1. β-Si3N4(10-10) with NH2 and NH coverages of 4.5 and 4.5 nm⁻², band of the scissor of NH2 bonded to Hf and Si (mixed with the scissor of NH2 bonded to Si; one mode per cell) at the reacting site after the step N-H* + HfCl4 → N-HfCl3* + HCl, computational cell 1.3 nm² in area: r²SCAN+rVV10 (remark: the product may have lower forms) contribution of the assigned motion to the band 49 %
2. hydroxylated (-111)-oriented monoclinic HfO2 surface with 2.3 × 10¹⁴ terminal and 2.3 × 10¹⁴ bridging OH per cm², band of the Hf-O stretch of OH bonded to Hf (mixed with the motion of the slab's own bonds; one mode per cell) at the reacting site before the step O-H* + ZnEt2 → O-ZnEt* + C2H6, computational cell 1.3 nm² in area: r²SCAN+rVV10 (remark: less sure, as it couples to atoms that were held) contribution of the assigned motion to the band 52 %
3. (101)-oriented alpha-cristobalite SiO2 with 4.9 Q3 Si-OH surface sites per nm², band of the bend of CH bonded to two C and Ru (mixed with the skeletal bend at CH bonded to two C and Ru; the 6th highest in wavenumber of 6 such; 5 modes per cell) at the reacting site before the step O-Ru(C5H5)(CO)2* + H2O → O-Ru(OH)(CO)2* + CpH (earlier: RuCpEt(CO)2 binds at O-H and loses Et as C2H6), computational cell 1.6 nm² in area: r²SCAN+rVV10 contribution of the assigned motion to the band 76 %
4. Ru(0001) surface with a (2×2) overlayer of O in hcp hollows at 0.25 ML coverage, band of the bend of CH bonded to two C and Pt (mixed with the rock of CH3 bonded to Pt; the 5th highest in wavenumber of 5 such; 3 modes per cell) at the reacting site after the step Pt(MeCp)Me3 → C9H15Pt* + H* (Pt(MeCp)Me3 dissociates at a C-H bond of the ring's methyl), computational cell 1.0 nm² in area: r²SCAN+rVV10 (remark: the product may have lower forms) contribution of the assigned motion to the band 69 %